[r2SCAN+U] CoLaB₅O₁₀ (P2₁/c, No. 14): magnetisation = 0.22 T
[r2SCAN+rVV10 shifted to the HSE06 gap] C₁₈H₁₃N₅ (P-1, No. 2): refractive index at 589 nm (at 18° from a) = 1.42, refractive index at 589 nm (at 41° from b) = 1.93, refractive index at 589 nm (at 32° from c) = 2.28
[DFT (r2SCAN)] niobium hemicarbide (Pbcn, No. 60): bulk modulus = 248 GPa
[DFT (r2SCAN)] Zr4CoIr (I422), 193Ir Mössbauer spectrum: isomer shift against Ir metal (Ir) = 2.77 mm/s
[DFT (r2SCAN)] RbAlSiO4 (Pna21): hole mass (along a) = 2.0 m_e, hole mass (along b) = 4.8 m_e, hole mass (along c) = 22 m_e
[DFT (r2SCAN)] Ta₂Hf₂C₃ (C2/m, No. 12): bulk modulus = 237 GPa
[r2SCAN+rVV10] W2Te3Se (Pm) (remark: metallic, and in good metals electrons carry most of the heat): bulk over shear modulus = 1.75, longitudinal sound speed = 2.85 km/s, transverse sound speed = 1.62 km/s, mean sound speed = 1.80 km/s, Debye temperature = 182 K, minimum lattice thermal conductivity = 0.39 W/(m K)
[DFT (r2SCAN)] CuNiCa (Cm, No. 8): states at the Fermi level per eV per atom of its element (Ca 3d) = 0.28, states at the Fermi level per eV per atom of its element (Ni 3d) = 0.71, states at the Fermi level per eV per atom of its element (Cu 3d) = 0.16
[DFT (r2SCAN)] GdCa₂O₃ (P-3m1, No. 164): magnetic moment = 0.00 μB per atom
[r2SCAN+rVV10] In₂SrTe₂Se₂ (Cccm, No. 66): elastic constant (C44) = 1.4 GPa, elastic constant (C55) = 9.4 GPa, elastic constant (C66) = 18.6 GPa
[DFT (r2SCAN)] Zn₂Pt₄Pd₃ (C2/m, No. 12): interband ε2 (0.5 eV) = 112, interband ε2 (0.75 eV) = 68, interband ε2 (1 eV) = 45, interband ε2 (1.25 eV) = 32, interband ε2 (1.5 eV) = 25, interband ε2 (2 eV) = 17
[DFT (r2SCAN)] Y2AuGa3 (P3m1): electrons per atom (filled shells, Ga 4p) = 2.3, band centre from the Fermi level (filled shells, Ga 4p) = -2.96 eV
[r2SCAN+U] MnNa₂CsO₄ (I-42m, No. 121): field gradient Vzz (Cs) = -2.98 ×10²¹ V/m², field gradient's asymmetry (Cs) = 0.00, quadrupole coupling size (Cs) = 0.247 MHz, highest NQR line (Cs) = 0.053 MHz, field gradient Vzz (Na) = 1.49 ×10²¹ V/m², field gradient's asymmetry (Na) = 0.00
[hybrid DFT (HSE06)] Mn₄Se₂S₃ (C2/m, No. 12): calculated band gap = 0.00 eV
[DFT (r2SCAN)] MoNi6Ga (P4/mmm) (remark: metallic, and in good metals electrons carry most of the heat): bulk over shear modulus = 2.32, longitudinal sound speed = 6.12 km/s, transverse sound speed = 3.20 km/s, mean sound speed = 3.58 km/s, Debye temperature = 475 K, minimum lattice thermal conductivity = 1.4 W/(m K)
[DFT (r2SCAN)] BaVO₆P (P2₁/c, No. 14): electrons per atom (filled shells, Ba 5p) = 5.9, band centre from the valence band top (filled shells, Ba 5p) = -10.01 eV, electrons per atom (filled shells, V 3d) = 2.9, band centre from the valence band top (filled shells, V 3d) = -3.19 eV, electrons per atom (filled shells, P 3p) = 1.0, band centre from the valence band top (filled shells, P 3p) = -4.86 eV
[DFT (r2SCAN)] Sr2Pd6AuGe (C2/m): states at the Fermi level = 0.35 per eV per atom
[r2SCAN+U] CrNaK₂O₄ (I-4, No. 82): hole mass (in the ab plane) = 16 m_e, hole mass (along c) = 15 m_e
[DFT (r2SCAN)] Sn₃Pu (Pm-3m, No. 221): absorption of a small sphere in water (400 to 700 nm) = 12 μm²/μm³, absorption of a small sphere in water (700 to 1350 nm) = 2.6 μm²/μm³
[r2SCAN+rVV10] PaRbOCl₄ (C2/m, No. 12): field gradient Vzz (O) = 1.36 ×10²¹ V/m², field gradient's asymmetry (O) = 0.24, quadrupole coupling size (O) = 0.844 MHz, highest NQR line (O) = 0.250 MHz
[DFT (r2SCAN)] Ga₃CuLa₂ (Pmm2, No. 25): volume = 23.4 Å³ per atom
[r2SCAN+rVV10] PtTa₂Se₆ (C2/m, No. 12): bulk modulus = 43 GPa
[DFT (r2SCAN)] Pt9CuSb2 (P4/mmm): calculated band gap with spin-orbit coupling = 0.00 eV
[hybrid DFT (HSE06)] NpI₄Cl (I4/m, No. 87): calculated least direct gap = 0.65 eV